HfSSe (P2/m), +1.5% biaxial strain in the (100) plane
functional: HSE06
calculated E_gap: 1.23 eV

BaCl₂ (barium chloride) (Pnma), -1.5% biaxial strain in the (100) plane
functional: HSE06
calculated E_gap: 6.16 eV

CuGaPCl (I2₁2₁2₁), +2% biaxial strain in the (100) plane
functional: PBE
calculated E_gap: 0.71 eV

ScBa2NbO6 (P4/mmm), +3% biaxial strain in the (001) plane
functional: B3LYP+D3(BJ)-ATM
calculated E_gap: 2.09 eV